First-principles data

formula	system	method	remark	¹¹⁵In NMR quadrupolar coupling parameter C_Q [MHz]
amorphous InGaZnO4 of low density (4.75 g/cm³)	In atom (bonded to 4 O and 1 H; to 5 O without the defect; 1.81 Å from the defect) at interstitial H (charge -1; as H on metal; nearest metals Zn at 1.7 Å, In at 1.8 Å, Zn at 2.9 Å, In at 3.2 Å and Ga at 3.3 Å)	LAK on r²SCAN geometries	such values missed their lab check, which had only other elements; a learned potential made the glass; usually not the lowest form at this charge	233